formula & space group & case & theory & remark & result \\
\hline
H_i defect in amorphous In-Ga-Zn oxide, cation ratio In:Ga:Zn = 5:1:6 & - & sample #7, 162 atoms & HSE06 & a learned potential made the glass; not checked against measurements; the RPA puts such levels lower in energy & transition level below conduction band (+1/-1, between each charge's most stable site, counting only the hydride at -1) -1.05 eV; transition level below conduction band (+1/-1, between each charge's most stable site) -0.57 eV \\
single interstitial Cu atom in a-Ta$_{2}$O$_{5}$ & - & q = +2, midgap Fermi level, mean over the most stable site in each supercell & HSE06 on r2SCAN geometries & not checked against measurements; a learned potential made the glass & solution energy (against a free Cu atom) -3.58 eV \\
Rh(111) (clean surface) & - & surface Rh atom (bonded to 9 Rh, and to O of the adsorbate; 0.1 Å above the adsorbate-free surface's top heavy atom; one of 3 alike) beside adsorbed atomic O, areal coverage of 1.01 per square nanometer & r2SCAN on r2SCAN+rVV10 geometries & - & Bader charge of Rh (ground state) 0.19 e; Bader charge of Rh (with the core hole, counting its charge) 0.05 e \\
gaseous ZnClI & - & name: chloroiodozinc & ωB97M-V//ωB97X-D3(BJ) & - & I 5p share of the orbital emptied by vertical ionization 97 %; root-mean-square radius of the orbital emptied by vertical ionization 1.6 Å \\
gas-phase reaction HfH(NMe2)3 → HfH(NMe2)2 + NMe2 & - & - & PBE0-D3(BJ) & - & Hf-N distance to the leaving ligand in the reactant 2.016 Å; total Wiberg-Mayer bond order to the leaving ligand 1.02; relaxed force constant of the bond that breaks 316 N/m; Bader charge on the leaving ligand in the reactant -0.58 e; electronic dissociation energy to unrelaxed fragments 427 kJ/mol \\
amorphous SiO2 with 4.1 OH per nm² & - & reaction O-H* + Ru(EtCp)(dmpd) → O-Ru(EtCp)* + Hdmpd (Ru(EtCp)(dmpd) = (2,4-dimethylpentadienyl)(ethylcyclopentadienyl)ruthenium) at a full inhibitor layer of bis(dimethylamino)dimethylsilane (bound by SiMe2(NMe2)2 + H* → SiC4H12N* + C2H7N; 2.1 per nm²), 1.45 nm² cell & ωB97M-V//r2SCAN+rVV10 & not checked against measurements; one patch of a glass that a learned potential made; the slab has a lower form & transition-state energy (relative to the separated reactants) 0.37 eV; activation barrier (from the adsorbed state) 1.30 eV; shift of the transition-state energy by the inhibitor (inhibited less uninhibited surface, each at its best site) 0.83 eV; reaction energy (from the separated reactants to the adsorbed products) -0.06 eV; reaction energy (from the separated reactants to the separated products) 1.54 eV \\
adsorbed TiCl$_{4}$ + adsorbed H → adsorbed TiCl$_{3}$ + adsorbed HCl on Si-terminated C54-TiSi$_{2}$(111) & - & - & rev-vdW-DF2 & - & Ti-Cl distance in the transition state (breaking bond) 3.06 Å; Cl-H distance in the transition state (forming bond) 1.35 Å; magnitude of the transition state's imaginary frequency (rigid slab) 43 cm-1; net Bader charge on the adsorbate in the transition state -0.19 e; zero-point correction to the forward barrier -0.01 eV \\
rhombohedral ZnInGaO$_{4}$ & R3m & H$_{O}$ defect, BTE-RTA, 300 K, ordered crystal model, O site in a 1 Ga/3 Zn coordination shell, defect charge q = +1, N$_{def}$ = 1×10^20 cm^-3, phonon-electron scattering omitted & r2SCAN + T-matrix and Boltzmann transport & this method missed its lab check on dopants that give free carriers; the defect's scattering is probably a little low; the real, disordered material conducts heat much less well & phonon frequency (below which 50% of the heat is carried) 1.4 THz; phonon mean free path (below which 50% of the heat is carried) 250 nm \\
orthorhombic CrB$_{4}$ & Immm & relaxed using the r2SCAN functional, a the shortest axis and c the longest & LAK & the lattice has imaginary phonons at 295 K in one or more functionals & ballistic conductance per area (across the (111) plane) 0.181 ×10¹⁵ S/m² \\
acetic acid adsorbed on β-Si3N4(0001) with 6.0 OH and 6.0 NH per nm² & - & associative (non-dissociative) adsorption at 0.67 nm⁻² & ωB97M-V//r2SCAN+rVV10 & not checked against measurements; the surface is metastable, as it has a lower form & adsorption energy (negative if bound) -0.82 eV \\
oxidation by H$_{2}$O$_{2}$(aq) combined with F⁻ of the germanium-silicon bond in the GeH$_{2}$(SiH$_{3}$)-SiH$_{3}$ cluster used to model SiGe & - & +3 explicit H2O, [preassociated etchant] = 1 M, stepwise oxidation & PBE0-D3(BJ)/SMD//B3LYP-D4 & this method missed its lab check & Gibbs energy of the reactant complex relative to the separated reactants (25 °C) 23.7 kJ/mol; Gibbs energy of the first transition state relative to the separated reactants (Si-F forms, 25 °C) 46.3 kJ/mol; Gibbs energy of the first intermediate relative to the separated reactants (with the bond whole, 25 °C) 41.6 kJ/mol; Gibbs energy of the second transition state relative to the separated reactants (Ge-Si breaks, 25 °C) 60.1 kJ/mol; Gibbs energy of the second intermediate relative to the separated reactants (with the bond broken and nothing in its place, 25 °C) 55.2 kJ/mol; Gibbs energy of the third intermediate relative to the separated reactants (with the bond broken and nothing in its place, 25 °C) 53.7 kJ/mol \\
a-Al$_{2}$O$_{3}$ (7.2 OH/nm²) & - & reaction O-H* + MoOF4 → O-MoOF3* + HF, 1.11 nm² of surface per supercell & r2SCAN+rVV10 & not checked against measurements; one patch of a glass that a learned potential made; other bonds change too; the slab has a lower form & reaction energy (from the separated reactants to the adsorbed products) -1.60 eV; reaction energy (from the separated reactants to the separated products) -1.12 eV; desorption energy of the gaseous product 0.48 eV \\